formula, symmetry, theory, elastic constant C33 [GPa], elastic constant C44 [GPa], Poisson's ratio (Hill average), longitudinal speed of sound in a polycrystal [km/s], transverse speed of sound in a polycrystal [km/s], elastic Debye temperature [K]
Zr4In3, P6/mmm, r2SCAN, 211.3, 70.33, 0.208, 5.212, 3.164, 370.4